Calculated properties

With HSE06, we obtain for the (11-20) surface of Rb2LiCoCl6 (P-3m1) (13.7 Å film) a computed band gap of 3.21 eV.
Calculations on a (100)-oriented surface of AgAl (P4/mmm) (7.1 Å film) with vdW-DF (remark: doubtful: it includes the strain energy of another functional's geometry) yield a surface energy per unit area of 0.85 J/m².